Calculated properties

compound	symmetry	system	functional	remark	result
WCr4	I4/m	neutral H interstitial, 25-atom cell, W-rich	DFT-PBEsol	-	formation energy 0.32 eV
SiSe2	I-42d	-	DFT-PBEsol	-	shear modulus (Hill average) 15.38 GPa; Young's modulus (Hill average) 37.79 GPa; Poisson's ratio (Hill average) 0.228; longitudinal speed of sound in a polycrystal 3.282 km/s; transverse speed of sound in a polycrystal 1.947 km/s; elastic Debye temperature 218.5 K
TiTa4Mn5	P4/mmm	-	PBEsol+DMFT	-	largest lasting moment of a d shell in the paramagnet 0.225 μB; largest instantaneous moment of a d shell 1.823 μB; mass enhancement of the quasiparticles 1.285
BaCoNiP2	-	(100)-oriented film, thickness t ≈ 8 Å	DFT (r2SCAN)	-	work function 3.58 eV
Cu2ZnGeTe4	I-42m	Sn substituting for Te, 1 in 16	DFT (r2SCAN)	-	substitution energy 1.49 eV
BiTeS	#12	(010) facet, 4.3 Å slab	DFT-PBEsol	-	ionization potential 4.62 eV
Cd5Hg3Te8	#81	sulfur at the tellurium position (STe) (next to 2 Cd and 2 Hg), with 12.5% sulfur	hybrid DFT (HSE06)	-	computed widest gap near the Fermi level 0.870 eV; computed gap between filled and empty levels 0.870 eV
WRh2Cu	-	(100) film, about 8 Å thick ({110} on the underlying tetragonal axes), with Co for the outermost Cu	hybrid DFT (HSE06)	-	net magnetic moment 0.42 μB per atom
LaYSeS	#160	-	r2SCAN+SOC	-	density of states within about 0.2 eV of the Fermi level 0.417 states/eV per atom; mean Fermi velocity 4.830 10⁵ m/s
Ag2HgBr4	I-4	-	DFT-PBEsol	doubtful	mean electronic relative permittivity 5.004; long-wavelength refractive index (mean over directions) 2.237
Y3GeTe2	#71	(100) facet, 6.3 Å slab	DFT (r2SCAN)	-	density of states within about 0.2 eV of the Fermi level 0.664 states/eV per atom
MoN (molybdenum mononitride)	#194	lanthanum at the molybdenum position (LaMo) (site 1 of 2), sublattice concentration 1/16	DFT-PBEsol	-	lattice constant a 2.867 Å; lattice constant c 11.45 Å; mean distance from the doped site to its 6 nearest neighbours 2.384 Å; change in volume per atom 3.801 %
Ag2Cu3	#166	-	DFT-PBEsol	-	volume 13.7 Å³ per atom
CdZn2S3	#157	(10-10) facet, 11.7 Å slab	Stillinger-Weber (force field)	-	surface energy 1.05 J/m²
MgRu2Al3	-	(110)-oriented film, film thickness ~9 Å, plane indexed on the ordered lattice, Ga replacing the outermost Al atoms	DFT-PBEsol	-	density of states within about 0.2 eV of the Fermi level 0.508 states/eV per atom
TaPd2	#71	(010) facet, 3.8 Å slab	hybrid DFT (HSE06)	-	density of states within about 0.2 eV of the Fermi level 0.608 states/eV per atom
RuAuZn2	#123	neutral zinc on the gold site (ZnAu), relative to the pure elements, supercell of 32 atoms	optB88-vdW	doubtful: it includes the strain energy of another functional's geometry	formation energy -0.24 eV
Ag2SiAs2	I-42d	(110) surface, 14.4 Å film	vdW-DF3-opt2	-	ionization potential 5.08 eV
RbNa2NiO2	#139	-	DFT-PBEsol	-	net magnetic moment 0.17 μB per atom
ZnCd5S5Se	P2	-	PET-OMAD-S (machine-learned potential)	-	shear modulus (Hill average) 18.40 GPa; Young's modulus (Hill average) 50.14 GPa; highest zone-centre vibration of the computed cell 293.8 cm⁻¹; energy of mixing from Zn6S5Se and Cd6S5Se in the C222 structure 4.261 meV/atom; Poisson's ratio (Hill average) 0.362; longitudinal speed of sound in a polycrystal 4.151 km/s
SrHOBr	#12	(010) facet, 4.2 Å slab	r2SCAN+D3(BJ)	-	surface energy 0.48 J/m²
La4Sn2O	#139	-	MACE-MPA-0 (machine-learned potential)	-	volume 29.7 Å³ per atom
Sc3Sn	#221	-	PBEsol+SOC	-	density of states within about 0.4 eV of the Fermi level 1.601 states/eV per atom
Hf2Nb2C3	#12	(001) facet, 5.3 Å slab	r2SCAN+SOC	-	computed band gap 0.00 eV
LuAu4	I4/m	-	r2SCAN+SOC	-	density of states within about 0.4 eV of the Fermi level 0.253 states/eV per atom
ScMnGe	#129	(001) facet, 13.4 Å slab	HSE03	-	density of states within about 0.2 eV of the Fermi level 0.360 states/eV per atom; spin polarisation near the Fermi level -61.61 %; largest spin moment on one atom 3.771 μB
Ca2SnO4 (calcium orthostannate)	#55	manganese at the tin position (MnSn), sublattice concentration 1/8	DFT (r2SCAN)	-	net spin moment of the cell 3 μB; largest spin moment on one atom 2.735 μB
CsIrS2	#194	(11-20) facet, 3.8 Å slab	DFT (r2SCAN)	-	mean distance to the nearest neighbour 2.562 Å; distance between the film's outermost nuclei 3.408 Å; shortest distance between two atoms 2.266 Å
VMo	#59	tantalum at the vanadium position (Ta_V) (next to 8 Mo and 6 V), with 25% tantalum	r2SCAN+D3(BJ)-ATM+SOC	-	density of states within about 0.4 eV of the Fermi level 0.801 states/eV per atom
MnHgTe2	R-3m	(11-20) surface, 5.7 Å film	DFT (r2SCAN)	doubtful: it includes the strain energy of another functional's geometry	surface energy 0.41 J/m²
Ag2Cu2O3	#70	phosphorus at the oxygen position (PO) (next to 4 Cu), sublattice concentration 1/12	DFT-PBEsol	-	lattice constant a 8.377 Å; lattice constant b 8.425 Å; lattice constant c 10.68 Å; mean distance from the doped site to its 4 nearest neighbours 2.179 Å; change in volume per atom 3.447 %
Cr2Rh5	-	(001)-oriented film, t_film ≈ 10 Å, surface ∥ parent {11-23}_hex, Ir replacing the outermost Rh	DFT (r2SCAN)	doubtful	net magnetic moment 0.43 μB per atom